DFT results

alpha-cristobalite SiO2 (101) surface carrying 4.9 × 10¹⁴ single silanols/cm², band of the Si-O stretch of OH bonded to Si (the lower in wavenumber of 2 such; one mode per cell) at the reacting site after the step O-SiH3* + H2O → O-SiH2(OH)* + H2 (earlier: SiH3(NiPr2) binds at O-H and loses NiPr2 as HNiPr2), 1.6 nm² surface cell
functional: rev-vdW-DF2
remark: such values missed their lab check in r2SCAN+rVV10; the product may have lower forms
wave number (harmonic): 835 cm^-1

otherwise H-terminated Si(001)-2×1, band of the antisymmetric Si-H stretch of SiH3 bonded to Si (one mode per cell) at the reacting site after the step Si2H6(g) → SiH3* + SiH3* (at neighbouring atoms of two dimers in one row (bare Si and bare Ge)), 2.4 nm² surface cell
functional: DFT-PBEsol
remark: the product may have lower forms
wave number (harmonic): 2150 cm^-1

beta-Si3N4 (P63/m), Si on N's site next to Ti on Si's site, charge +3, Cs symmetry, local vibrational mode: the 3rd highest of 4, mostly of atoms other than the defect's Si, in a phonon gap
functional: DFT-r2SCAN
remark: its lab check passed, but had no case like this
wave number within the harmonic approximation: 797 cm^-1